| crystal | space group | theory | modulus of rigidity [GPa] | elastic modulus [GPa] | Poisson's ratio (μ) | mass density [g/cm^3] | incompressibility K [GPa] | elastic anisotropy (universal index) |
|---|---|---|---|---|---|---|---|---|
| Y2Rh3AuGe4 | P-4m2 | r²SCAN | 20.6 | 58.9 | 0.43 | 8.96 | 139 | 18 |
| Ag2InAsS4 | P1 | r²SCAN | 14.7 | 39.1 | 0.33 | 5.27 | 36.4 | 1.3 |
| C10H12S4 | P-1 | r2SCAN+rVV10 | 6.6 | 17.0 | 0.28 | 1.58 | 11.6 | 11 |
| YIn3Se6 | P21/m | r2SCAN+rVV10 | 25.4 | 67.0 | 0.32 | 6.11 | 61.2 | 0.37 |
| Sc8CoAu2 | C2/m | r²SCAN | 40.3 | 103 | 0.28 | 5.87 | 76.2 | 0.39 |
| Cs4MnAs2S8 | P-1 | r2SCAN+rVV10 | 8.8 | 22.8 | 0.29 | 3.57 | 17.4 | 0.67 |
| Y3Cu2Zn | P-3m1 | r²SCAN | 36.6 | 93.8 | 0.28 | 5.95 | 71.4 | 0.04 |
| Ba6SrIr | C2/c | r²SCAN | 5.8 | 14.4 | 0.24 | 3.96 | 9.3 | 0.53 |
| ordered VW2.5Mo2.5 | C2/m | r²SCAN | 128 | 334 | 0.30 | 13.5 | 281 | 0.18 |
| LaPt4B | P6/mmm | r²SCAN | 70.7 | 189 | 0.34 | 15.4 | 192 | 0.27 |
| CaTeF6 | Fm-3m | r²SCAN | 21.4 | 57.0 | 0.33 | 2.88 | 56.8 | 9.2 |
| Tb5Mg24 | I-43m | r²SCAN | 23.6 | 59.5 | 0.26 | 3.21 | 41.4 | 0.20 |